First-principles data

We ran r2SCAN+D3(BJ) on triclinic C₂₀H₁₀N₂ (space group P-1) (at 4.5 GPa) and found that its minimum optical phonon frequency ω_min at the Γ point (imaginary modes negative) is 63.53 cm⁻¹.